r²SCAN+rVV10, an upper bound predicts that rhombohedral Sb2Se3 (R-3m) has a ferroelectric double-well depth of 0.0 meV atom⁻¹ and a polarisation reversal barrier of 0.0 meV atom⁻¹.
r²SCAN+rVV10 gives Br₄KNbO (No. 5) a ferroelectric double-well depth of 12.6 meV atom⁻¹ and a polarisation reversal barrier of 12.6 meV atom⁻¹.